DFT results

Within PET-OMat-S (machine-learned potential), Mo$_{6}$GeSi$_{2}$ (P$\bar{6}$2m) is found to have a wavenumber of the lowest-lying optical phonon at the Brillouin zone centre (negative if imaginary) of 63.43 cm⁻¹.
Within PET-OMAD-S (machine-learned potential), TaW3 (Immm) (+2% biaxial strain in the (001) plane) is found to have a wavenumber of the lowest-lying optical phonon at the Brillouin zone centre (negative if imaginary) of 144.0 cm⁻¹.
GaCl (C2/m) was studied in MACE-MPA-0+D3(BJ) (machine-learned potential) (remark: doubtful: it relaxed to a cell whose proportions differ from the given one's by over 8%), where its wavenumber of the lowest-lying optical phonon at the Brillouin zone centre (negative if imaginary) equals 74.80 cm⁻¹.
Within r2SCAN, NaAgF$_{2}$ (R$\bar{3}$m) is found to have a wavenumber of the lowest-lying optical phonon at the Brillouin zone centre (negative if imaginary) of 83.46 cm⁻¹, a ⟨ε$_{∞}$⟩ of 3.005, an isotropically averaged refractive index n(λ → ∞) of 1.734 and an optical anisotropy Δn (n$_{e}$ − n$_{o}$) of -0.195.